Ba3Zr2SnO9 (P4/mmm, No. 123) was studied in MACE-MPA-0+D3(BJ) (machine-learned potential) (remark: without LO-TO splitting), where its highest-frequency Γ mode without LO–TO splitting equals 721 cm^-1. Within MACE-MPA-0 (machine-learned potential), PtCu (I41/amd) is found to have a V/N of 13.9 Å³ per atom. Within SevenNet-l3i5 (machine-learned potential), Mg7La (P4/mmm, No. 123) ((001) plane strained biaxially by +2%) is found to have a V/N of 25.5 Å³ per atom. Within DFT (PBEsol), Zn2SSe (R3m, No. 160) is found to have a mass density of 4.827 g cm⁻³, an average distance from each atom to its closest neighbor of 2.350 Å, a lattice parameter a of 3.888 Å, a lattice parameter c of 19.06 Å and a mean distance d_avg of the 4 nearest atoms from the Zn site of 2.383 Å. Within rev-vdW-DF2, SnGeO2 (Aem2, No. 39) is found to have a hole conductivity effective mass (directional harmonic mean) of 1.087 m₀. Within PBEsol+D3, CdMg3O4 (P3m1, No. 156) (applied [0001]–[11-20] shear of +3.6%) is found to have a hole conductivity effective mass (directional harmonic mean) of 1.134 m₀. InGaPSb (R3m, No. 160) (uniaxial [0001] strain of -2.4%) was studied in TPSS, where its electronic DOS in a window of about ±0.2 eV centered on the Fermi energy equals 0.132 states/eV per atom. InTaS2Se2 (Pm, No. 6) ((100) plane strained biaxially by -0.5%) was studied in PBE+D3(BJ) (remark: without LO-TO splitting), where its highest-frequency Γ mode without LO–TO splitting equals 330 cm^-1. Within SevenNet-0 (machine-learned potential), TlGaSTe (Fmmm) (remark: without LO-TO splitting) is found to have a highest-frequency Γ mode without LO–TO splitting of 269 cm^-1. ScMo2Cr (P2/m, No. 10) was studied in DFT (PBE), where its electronic DOS in a window of about ±0.2 eV centered on the Fermi energy equals 1.099 states/eV per atom, its average vF equals 3.393 10⁵ m/s, its Voigt–Reuss–Hill shear modulus equals 55.92 GPa, its VRH Young's modulus equals 151.9 GPa, its ν (Hill average) equals 0.358 and its longitudinal wave velocity of the polycrystalline aggregate equals 5.769 km s⁻¹. GeSi4C5 (R3m, No. 160) was studied in SevenNet-l3i5 (machine-learned potential), where its Voigt–Reuss–Hill shear modulus equals 123.7 GPa, its VRH Young's modulus equals 308.5 GPa, its elastic stiffness coefficient c11 equals 387.0 GPa, its elastic stiffness coefficient c12 equals 146.0 GPa, its elastic stiffness coefficient c13 equals 81.12 GPa and its elastic stiffness coefficient c33 equals 441.3 GPa. Within PBE+D3(BJ), LiGaSSe (P-6m2, No. 187) (remark: doubtful) is found to have a lattice parameter c of 16.34 Å and a mean distance d_avg of the 4 nearest atoms from the Li site of 2.571 Å. TiSi3C4 (P3m1, No. 156) was studied in DFT (PBE), where its calculated lowest direct bandgap equals 1.424 eV. MgZnO2 (P-6m2, No. 187) was studied in DFT (PBEsol), where its minimum optical phonon frequency ω_min at the Γ point (imaginary modes negative) equals 197.2 cm^-1, its average electronic part of the relative permittivity equals 3.918 and its polarization-averaged long-wavelength refractive index equals 1.979. A nanosheet of CrBi2S2Te2 (both in-plane lattice constants changed by +4.5%) was studied in SevenNet-l3i5 (machine-learned potential), where its total energy per atom referenced to zero strain equals 22.51 meV per atom and its mean normal membrane stress (tension positive) equals 3.650 N/m. Within MACE-MPA-0 (machine-learned potential), LiCuO2 (P3m1, No. 156) is found to have a formation energy from the elements of -1.11 eV atom⁻¹.